- bare Si(001)-2×1, band of the antisymmetric Si-H stretch of SiH2 bonded to Cl and Ge (one mode per cell) at the reacting site after the step SiH3Cl(g) → SiH2Cl* + H* (at neighbouring atoms of two dimers in one row (bare Si and bare Ge)), in-plane cell area of 2.4 nm²: rev-vdW-DF2 (remark: the product may have lower forms) harmonic wavenumber 2154 cm-1
- bare Al(111) surface, band of the Mo-Cl stretch of Cl bonded to Mo (one mode per cell) at the reacting site after the step MoO2Cl2 → MoOCl2* + O*, in-plane cell area of 1.1 nm²: rev-vdW-DF2 (remark: such values missed their lab check in r2SCAN+rVV10; the product may have lower forms) harmonic wavenumber 309 cm-1
- ZrHfO4 (#7), Sr_Hf–N_O center, polar orthorhombic phase, Hf and Zr in alternate (001) planes, charge +2, at a 3-fold site of O, C1 symmetry, local vibrational mode: the 2nd highest of 2, an asymmetric O-N-O stretch: RPBE at r2SCAN's lattice (remark: its lab check passed, but had no case like this) harmonic wavenumber 970 cm-1
- bare Ge(100), with buckled dimers (p(2×2)), band of the Mo-Cl stretch of Cl bonded to Mo (one mode per cell) at the reacting site after the step MoO2Cl2 → MoO2Cl* + Cl*, 1.3 nm² cell: r2SCAN+rVV10 (remark: the product may have lower forms) harmonic wavenumber 408 cm-1
- alpha-cristobalite SiO2 (101) surface carrying 4.9 × 10¹⁴ single silanols/cm², band of the O-H stretch of weakly hydrogen-bonded OH bonded to Si (mixed with the O-H stretch of weakly hydrogen-bonded OH bonded to La and Si; one mode per cell) at the reacting site after the step La-O-H* + Hf(NMe2)4 → La-O-Hf(NMe2)3* + HNMe2 (earlier: LaCp3 binds at O-H and loses Cp as CpH, then H2O replaces the grafted group's Cp with OH, releasing CpH (twice)), in-plane cell area of 1.6 nm²: rev-vdW-DF2 (remark: such values missed their lab check in r2SCAN+rVV10; other bonds also changed, which the equation doesn't show; the product may have lower forms) harmonic wavenumber 3540 cm-1
- bare Rh(111) surface, gain peak (mostly the umbrella of CH3 bonded to Si) in the infrared difference spectrum (after less before, reacting groups only, field normal to the surface, 20 cm-1 line width) of the step SiMe3(NMe2) → SiMe3* + NMe2*, in-plane cell area of 1.0 nm²: r2SCAN+rVV10 (remark: such values missed their lab check in r2SCAN+rVV10; the product may have lower forms) harmonic wavenumber 1244 cm-1
- bare h-La2O3(0001), band of the antisymmetric La-O stretch of O bonded to Hf and three La (one mode per cell) at the reacting site after the step HfCl4 → HfCl3* + Cl*, in-plane cell area of 1.2 nm²: r2SCAN+rVV10 (remark: such values missed their lab check in r2SCAN+rVV10; other bonds also changed, which the equation doesn't show; the product may have lower forms; less sure, as it couples to atoms that were held) harmonic wavenumber 403 cm-1
- wurtzite GaN (#186), N_i–B_Ga center, charge +3, Cs symmetry, local vibrational mode: the 2nd highest of 13: HSE06 at r2SCAN's lattice harmonic wavenumber 1188 cm-1